compound & space group & case & method & result \\
\hline
Nb2VS4 & Pmma & - & r2SCAN meta-GGA & density ρ 5.02 g cm⁻³; E$_{compound}$ − E$_{competing}$ phases -10 meV per atom; cohesion energy 5.56 eV/atom \\
CrFeAs & P$\bar{6}$2m, hexagonal & - & r2SCAN meta-GGA & B$_0$ 79 GPa \\
GdCu$_2$O$_4$ & C2/c, monoclinic & - & r2SCAN+U & shear modulus G 67 GPa; tensile modulus 178 GPa \\
Li2FeN2 & Ibam & (110) surface & DFT (PBEsol) & WF 2.70 eV \\
(110) Sr$_2$Ge$_3$O$_8$ surface & C2/m, monoclinic & - & r2SCAN meta-GGA & surface energy 0.81 J m-2 \\
CsScGeI6 & F-43m & - & G0W0 from HSE06 & lowest direct QP gap from one-shot GW starting from HSE06 3.60 eV; E$_g$^dir − E$_g$ (HSE06+G0W0) 0.28 eV \\
CuAuGa2Al2 & R-3m & - & r2SCAN meta-GGA & formation energy -0.25 eV/atom \\
MnGeO4 & P2/c & - & HSE06 hybrid DFT & computed band-gap energy 2.96 eV \\
MnFeB2 & Pmmn & - & DFT (PBEsol) & volume 7.9 Å³/atom \\
ordered Ba$_{0.4}$Ca$_{0.6}$O & C2/m, monoclinic & - & r2SCAN meta-GGA & volume 16.4 Å³/atom \\
Mg$_2$BCO$_5$NH$_2$ & C2, monoclinic & - & a learned potential, on a structure that the potential relaxed and DFT didn't & volume after relaxation with a machine-learning interatomic potential instead of DFT 13.06 Å³/atom; MLIP formation energy (MLIP-relaxed structure, no DFT relaxation) -1.991 eV/atom; ML-potential decomposition energy (negative if stable, structure relaxed by the potential and not by DFT) 72 meV per atom \\
CaLaFe$_3$O$_7$ & P2$_1$, monoclinic & - & r2SCAN meta-GGA & volume 14.0 Å³/atom \\